Task: estimate the r2SCAN+rVV10 result for the (0001) surface plane of HoZnPO (R$\bar{3}$m) (against: TiO2) (remark: 4f levels left out).
Answer: ionisation potential from a semi-local functional 4.34 eV and electron affinity χ from a semilocal functional 2.93 eV